freestanding (-111)-oriented monoclinic ZrO$_{2}$ (P21/c) thin film with a thickness of 6 cation layers, bare, 1 Sn substituting Zr per 44 Å² of cell area, dopants in the subsurface cation layer by LDA on r2SCAN+rVV10 geometries (remark: the same calculation in r2SCAN+rVV10 missed its lab check) => segregation energy from the film's middle (negative if favorable) -0.054 eV per Sn